We ran ωB97X-D3(BJ) on gaseous RuF3Cl⁺ (doublet, cation of: chlorotrifluororuthenium) (remark: a ground state's spin is unsure) and found that its highest Hirshfeld spin population on one F atom is 0.07 and its Hirshfeld spin population on the Cl atom is 0.20.

When gaseous CF3OCHF2⁺ (doublet, cation of: difluoromethyl trifluoromethyl ether) is calculated with ωB97X-D3(BJ) (remark: the ion is at best metastable), the highest Hirshfeld spin population on one F atom is 0.03, the Hirshfeld spin population on the CH group is 0.21, the Hirshfeld spin population on the O atom is 0.69 and the Hirshfeld spin population on the C atom that bears no H is 0.01.

When gaseous c-C4F8O⁻ (doublet, much stretched, anion of: octafluorotetrahydrofuran) is calculated with ωB97X-D3(BJ), the highest Hirshfeld spin population on one F atom is 0.30, the lowest Hirshfeld spin population on one C atom is 0.01, the highest Hirshfeld spin population on one C atom is 0.41 and the Hirshfeld spin population on the O atom is 0.02.

When gaseous WF5(NEt2)⁺ (doublet, cation of: (diethylamido)pentafluorotungsten) is calculated with ωB97X-D3(BJ) (remark: the ion is at best metastable), the highest Hirshfeld spin population on one F atom is 0.01 and the Hirshfeld spin population on the diethylamido ligand is 0.93.

We ran ωB97X-D3(BJ) on gaseous HfF4(OMe2)⁻ (doublet, anion of: (dimethyl ether)tetrafluorohafnium) (remark: the ion is at best metastable) and found that its highest Hirshfeld spin population on one F atom is 0.02 and its Hirshfeld spin population on the dimethyl ether ligand is 0.04.

When gaseous c-C3F6O⁺ (doublet, rearranged, cation of: hexafluoropropylene oxide) is calculated with ωB97X-D3(BJ), the highest Hirshfeld spin population on one F atom is 0.14, the lowest Hirshfeld spin population on one C atom is 0.03, the highest Hirshfeld spin population on one C atom is 0.66 and the Hirshfeld spin population on the O atom is 0.06.